monoclinic LiOH·H$_{2}$O [C2/m, no. 12] / HSE / calculated least direct gap: 6.79 eV
cubic Ti$_{3}$Ge (titanium germanide) [Pm$\bar{3}$m, no. 221] / r²SCAN / density: 5.62 g/cm³ / cohesive energy: 4.90 eV/atom / states at Fermi level: 0.838 per eV per atom
monoclinic YSnF$_{7}$ (yttrium tin fluoride) [P2$_{1}$/m, no. 11] / GGA-PBE / formation energy: -3.21 eV/atom
monoclinic La$_{2}$MgMnO$_{6}$ (lanthanum magnesium manganese oxide) [P2$_{1}$/c, no. 14], double counting: following, kelvin: 1200 / PBEsol+DMFT at 1200 K / magnetic ions' share of the states at the poorer edge of the gap by DMFT, taken as 0 if there is no gap or a wide band sets it: 62 %
triclinic TmO$_{3}$H$_{3}$ [P1, no. 1] / optB86b-vdW / formation energy: -2.04 eV/atom
tetragonal Li$_{5}$Nd$_{3}$C$_{2}$ (lithium neodymium carbide) [P4/mmm, no. 123], compare: mixture / LDA against the same mixture / energy in LDA above the mixture of its competing phases: 42 meV per atom
γ-P3N5 [Imm2] / diffusion Monte Carlo on cohesion (with LDA's fixed nodes) / cohesive energy by diffusion Monte Carlo: 4.57 eV per atom
monoclinic TiEuO$_{3}$Br [C2/m, no. 12] / r²SCAN (remark: the magnetic order is undecided) / net magnetic moment: 1.00 μB/atom
orthorhombic LiRbGe$_{2}$S$_{5}$ [P222$_{1}$, no. 17] / DD-r2SCANH with spin-orbit coupling / excess of the least direct gap over the band gap by DD-r2SCANH: 0.05 eV
trigonal Co$_{2}$GeSi$_{2}$ [P$\bar{3}$m1, no. 164] / r²SCAN / net magnetic moment: 0.00 μB/atom
SrCoRhSi2 [I-4m2] / r²SCAN / net magnetic moment: 0.00 μB/atom
tetragonal BaAg$_{2}$Sc$_{2}$S$_{5}$ (barium silver scandium sulfide) [P4/mmm, no. 123] / r²SCAN / calculated band gap: 0.00 eV
tetragonal BeTe$_{2}$ (beryllium telluride) [P$\bar{4}$2$_{1}$m, no. 113] / rVV10 / net magnetic moment: 0.00 μB/atom
TlI [F-43m], no spin / r²SCAN / formation energy: -0.61 eV/atom; vs observed: TlI (Cmcm): formation enthalpy -31.1 kcal/mol (298 K)
cubic Rb$_{2}$KInF$_{6}$ (rubidium potassium indium fluoride) [Fm$\bar{3}$m, no. 225] / PBE0 / calculated band gap: 8.23 eV
tetragonal PbCdCl$_{4}$ (lead cadmium chloride) [I4$_{1}$/amd, no. 141] / DD-RSH-CAM with spin-orbit coupling / calculated band gap: 4.63 eV
orthorhombic K$_{2}$CuBi intermetallic [Cmcm, no. 63] / r2SCAN+rVV10 / density: 4.39 g/cm³ / energy above competing phases: 85 meV/atom / cohesive energy: 2.42 eV/atom
hexagonal U$_{2}$RuSi$_{3}$ (uranium ruthenium silicide) [P6/mmm, no. 191] / r²SCAN / largest atomic moment: 2.31 μB / magnetisation: 0.00 T / size of the spin polarisation at Fermi level: 0.0 % / lead of parallel spins over the best other order: -55 meV per magnetic atom
tetragonal NaBeSb (sodium beryllium antimonide) [P4/nmm, no. 129] / HSEsol / formation energy: -0.24 eV/atom
monoclinic ZnLi$_{2}$B$_{2}$O$_{5}$ [Cm, no. 8] / r²SCAN / formation energy: -2.32 eV/atom
tetragonal CsRb$_{3}$Hg$_{2}$F$_{4}$ (cesium rubidium mercury fluoride) [P4mm, no. 99] / HSE / calculated band gap: 1.89 eV
rhombohedral MgCrV$_{2}$O$_{6}$ (magnesium chromium vanadium oxide) [R3, no. 146] / r2SCAN+rVV10 / largest atomic moment: 2.36 μB / magnetisation: 0.00 T / lead of parallel spins over the best other order: -11 meV per magnetic atom
trigonal LiRhSe$_{2}$ (lithium rhodium selenide) [P$\bar{3}$m1, no. 164] / GGA-PBEsol / volume: 17.5 Å³/atom
triclinic FeLaPbBaO$_{6}$ [P1, no. 1] / HSE / calculated least direct gap: 2.61 eV / density: 7.66 g/cm³
Nd(OH)3·2H2O [Pnma] / r2SCAN+rVV10 (remark: 4f moments left out) / net magnetic moment: 0.00 μB/atom
Li2SrCaF6 [R3] / HSE / formation energy: -3.60 eV/atom
monoclinic LiCr$_{2}$F$_{6}$ (lithium chromium fluoride) [C2/c, no. 15] / r2SCAN+U / volume: 11.1 Å³/atom
thorium brannerite (Ti$_{2}$ThO$_{6}$) / GGA-PBE / density: 5.96 g/cm³ / energy above competing phases: 0 meV/atom / cohesive energy: 7.28 eV/atom; vs observed: density 6.08 g/cm³ (β, brannerite, single crystal, from lattice constants, X-ray)
LiBeF3 [C2] / r²SCAN / shear modulus: 18.9 GPa / Young's modulus: 46 GPa
orthorhombic CoLiPO$_{4}$ [Imma, no. 74] / r2SCAN+U / density: 4.21 g/cm³ / energy above competing phases: 66 meV/atom
YFe2AsN [Cmcm], double counting: fixed, kelvin: 600 / PBEsol+DMFT at 600 K with a fixed double counting, paramagnetic / paramagnet's gap by DMFT: 0.0 eV / mass enhancement by DMFT: 2.5 / electronic heat capacity coefficient γ by DMFT, per formula unit: 26.3 mJ/(mol K²) / paramagnet's largest lasting local moment along one axis by DMFT: 1.3 μB / largest instantaneous local moment along one axis by DMFT: 2.15 μB
BaFe2O4 [C2] / r2SCAN+U / largest atomic moment: 3.64 μB / magnetisation: 0.00 T / lead of parallel spins over the best other order: -327.7 meV per magnetic atom; vs observed: BaFe2O4 (Cmc21): ordered moment 4.58 μB (for Fe)